- triclinic C7H7BBr2O4 (P-1): r2SCAN+rVV10 electrons per atom (filled shells, O 2p) 4.9, band centre from the valence band top (filled shells, O 2p) -4.00 eV, electrons per atom (filled shells, Br 4p) 5.0, band centre from the valence band top (filled shells, Br 4p) -2.10 eV